- trigonal SnGe5 (P3m1, #156), neutral Sn-on-Ge antisite (site 5 of 10), calculated in a cell of 48 atoms: r2SCAN average outward movement of the atoms coordinating the defect site 0.112 angstrom, maximum host-atom displacement 0.139 angstrom
- cubic Cu7Si (Fm-3m, #225), neutral vacancy on the Cu sublattice (next to 10 Cu and 2 Si), calculated in a cell of 32 atoms: r2SCAN average outward movement of the atoms coordinating the defect site -0.032 angstrom, maximum host-atom displacement 0.043 angstrom
- trigonal ordered Hf0.6Zr0.4S0.2Se1.8 (P3m1, #156), neutral Hf-on-Zr antisite (site 2 of 2), calculated in a cell of 45 atoms: r2SCAN+D3(BJ) average outward movement of the atoms coordinating the defect site -0.019 angstrom, maximum host-atom displacement 0.020 angstrom
- tetragonal ZrPd2 (I4/mmm, #139), neutral Zr-on-Pd antisite, calculated in a cell of 27 atoms: r2SCAN average outward movement of the atoms coordinating the defect site 0.059 angstrom, maximum host-atom displacement 0.370 angstrom